DFT results

r2SCAN+rVV10 run on native oxide of tungsten, modeled as amorphous WO3 with 4.1 OH per nm², reaction O-H* + MoCl5 → O-MoCl4* + HCl at a full inhibitor layer of butanethiol (bound by BuSH + OH* → C4H9S* + H2O; 4.1 per nm²), less one molecule per cell,, lateral cell area: 1.46 nm² (remark: not checked against measurements; from a constrained structure, not a true saddle; one patch of a glass that a learned potential made; the constraint may raise the top; the true top may be higher) finished: apparent barrier (transition state vs. separated reactants) = 0.38 eV, ETS − EIS, with the adsorbed state as initial state (IS) = 1.72 eV, shift of the transition-state energy by the inhibitor, inhibited less uninhibited surface, each at its best site = 0.58 eV
rev-vdW-DF2//r2SCAN+rVV10 run on Cu2O(100) with 5.6 bridging OH/nm² (model of native copper oxide), reaction [C2H5O]* + Hf(NMe2)4 → NMe2* + [C2H5O]Hf(NMe2)3 (Hf(NMe2)4 = tetrakis(dimethylamido)hafnium) at a full inhibitor layer of ethanol (bound by EtOH + OH* → C2H5O* + H2O; 5.6 per nm²), lateral cell area: 1.43 nm² (remark: not checked against measurements; a higher saddle may lie on the way; from a constrained structure, not a true saddle) finished: apparent barrier (transition state vs. separated reactants) = 1.75 eV, ETS − EIS, with the adsorbed state as initial state (IS) = 2.27 eV
rev-vdW-DF2//r2SCAN+rVV10 run on bare W(110), reaction ZrCp(NMe2)3 → C11H22N3Zr* + H* (by C-H scission; ZrCp(NMe2)3 = (cyclopentadienyl)tris(dimethylamido)zirconium) at a full inhibitor layer of aniline (bound by aniline → C6H6N* + ½ H2; 2.0 per nm²), less one molecule per cell,, 1.48 nm² cell (remark: not checked against measurements) finished: apparent barrier (transition state vs. separated reactants) = -0.97 eV, ETS − EIS, with the adsorbed state as initial state (IS) = 0.27 eV, shift of the transition-state energy by the inhibitor, inhibited less uninhibited surface, each at its best site = 1.99 eV, E(adsorbed products) − E(separated reactants) = -2.11 eV
optB88-vdW//r2SCAN+rVV10 run on amorphous Si3N4 with 4.3 NH2 and 4.3 NH per nm², reaction [C4H7O2]* + HfCl4 → Cl* + [C4H7O2]HfCl3 at a full inhibitor layer of butanoic acid (bound by nPrCOOH + NH2* → C4H7O2* + NH3; 4.3 per nm²), less one molecule per cell,, 1.16 nm² cell (remark: not checked against measurements; an unconfirmed saddle; its edge-sharing tetrahedra may be unusually reactive; one patch of a glass that a learned potential made; the slab has a lower form) finished: apparent barrier (transition state vs. separated reactants) = 0.34 eV, ETS − EIS, with the adsorbed state as initial state (IS) = 1.80 eV
rev-vdW-DF2//r2SCAN+rVV10 run on clean (0001) facet of Ru, reaction [C4H9S]* + Ru(chd)(CO)3 → [C4H9S]Ru(chd)(CO)2* + CO (Ru(chd)(CO)3 = tricarbonyl(1,3-cyclohexadiene)ruthenium) at a full inhibitor layer of butanethiol (bound by BuSH → C4H9S* + ½ H2; 5.7 per nm²), less one molecule per cell,, lateral cell area: 1.57 nm² (remark: not checked against measurements; the top may be a constrained point on the way into the layer) finished: apparent barrier (transition state vs. separated reactants) = 3.38 eV
r2SCAN+rVV10 run on amorphous SiO2 surface with an OH density of 4.1 nm⁻², reaction O-H* + Hf(MeCp)2Me(OMe) → O-Hf(MeCp)2Me* + MeOH (Hf(MeCp)2Me(OMe) = methoxo(methyl)bis(methylcyclopentadienyl)hafnium) at a full inhibitor layer of (dimethylamino)trimethylsilane (bound by SiMe3(NMe2) + H* → SiC3H9* + C2H7N; 2.8 per nm²), lateral cell area: 1.45 nm² (remark: not checked against measurements; a higher saddle may lie on the way; one patch of a glass that a learned potential made; the slab has a lower form) finished: apparent barrier (transition state vs. separated reactants) = 2.38 eV, ETS − EIS, with the adsorbed state as initial state (IS) = 3.08 eV, shift of the transition-state energy by the inhibitor, inhibited less uninhibited surface, each at its best site = 3.19 eV
r2SCAN+rVV10 run on clean (111) facet of Cu, reaction [C2H5O]* + RuCp2 → C5H5* + [C2H5O]Ru(C5H5) (RuCp2 = bis(cyclopentadienyl)ruthenium) at a full inhibitor layer of ethanol (bound by EtOH → C2H5O* + ½ H2; 4.7 per nm²), less one molecule per cell,, lateral cell area: 1.48 nm² (remark: not checked against measurements; a lower path may exist; an inhibitor lifts off the surface, over an unknown barrier; from a constrained structure, not a true saddle; the true top may be higher) finished: apparent barrier (transition state vs. separated reactants) = 2.17 eV, ETS − EIS, with the adsorbed state as initial state (IS) = 2.89 eV
rev-vdW-DF2//r2SCAN+rVV10 run on amorphous Al2O3 surface with an OH density of 7.2 nm⁻², reaction O-[C4H12NSi]* + MoOCl4 → O-MoOCl3* + [C4H12NSi]Cl at a full inhibitor layer of bis(dimethylamino)dimethylsilane (bound by SiMe2(NMe2)2 + H* → SiC4H12N* + C2H7N; 1.8 per nm²), less one molecule per cell,, lateral cell area: 1.11 nm² (remark: not checked against measurements; an unconfirmed saddle; one patch of a glass that a learned potential made; other bonds change too; the slab has a lower form) finished: apparent barrier (transition state vs. separated reactants) = -0.54 eV, ETS − EIS, with the adsorbed state as initial state (IS) = 0.22 eV
HSE06-D3(BJ)//r2SCAN+rVV10 run on amorphous TiO2 surface with an OH density of 4.1 nm⁻², reaction [C4H12NSi]* + Ru(tmm)(CO)3 → [C4H12NSi]Ru(tmm)(CO)2* + CO (Ru(tmm)(CO)3 = tricarbonyl(trimethylenemethane)ruthenium) at a full inhibitor layer of bis(dimethylamino)dimethylsilane (bound by SiMe2(NMe2)2 + H* → SiC4H12N* + C2H7N; 2.0 per nm²), less one molecule per cell,, lateral cell area: 1.46 nm² (remark: not checked against measurements; an unconfirmed saddle; one patch of a glass that a learned potential made) finished: apparent barrier (transition state vs. separated reactants) = 1.40 eV, ETS − EIS, with the adsorbed state as initial state (IS) = 2.29 eV
optB88-vdW//r2SCAN+rVV10 run on bare TiN(100) slab, reaction RuO4 → RuO3* + O* at a full inhibitor layer of CF3COOH (bound by CF3COOH → C2O2F3* + ½ H2; 5.6 per nm²), lateral cell area: 1.78 nm² (remark: not checked against measurements; other bonds change too; the inhibitors move aside, over an unknown barrier; the top may be a constrained point on the way into the layer) finished: apparent barrier (transition state vs. separated reactants) = 1.83 eV, shift of the transition-state energy by the inhibitor, inhibited less uninhibited surface, each at its best site = 7.89 eV
r2SCAN+rVV10 run on amorphous HfO2 surface with an OH density of 6.7 nm⁻², reaction O-H* + Hf(NMe2)4 → O-Hf(NMe2)3* + HNMe2 (Hf(NMe2)4 = tetrakis(dimethylamido)hafnium) at a full inhibitor layer of methanesulfonic acid (bound by MeSO3H + OH* → CH3SO3* + H2O; 4.2 per nm²), lateral cell area: 1.19 nm² (remark: not checked against measurements; a surface atom is drawn up, over an unknown barrier; from a constrained structure, not a true saddle; one patch of a glass that a learned potential made; the top may be a constrained point on the way into the layer) finished: apparent barrier (transition state vs. separated reactants) = 0.36 eV, shift of the transition-state energy by the inhibitor, inhibited less uninhibited surface, each at its best site = 2.41 eV
optB88-vdW//r2SCAN+rVV10 run on amorphous Ta2O5 with 4.7 OH per nm², reaction MoO2Br2 → MoO2Br* + Br*, 1.27 nm² cell (remark: r2SCAN+rVV10 missed its lab check on barriers; a higher saddle may lie on the way; one patch of a glass that a learned potential made; other bonds change too; the saddle may be that of another motion; the slab has a lower form) finished: apparent barrier (transition state vs. separated reactants) = -1.42 eV